compound, symmetry, functional, formation energy from the elements [eV atom⁻¹]
cubic AlGaPtRu, No. 216, N12, -0.71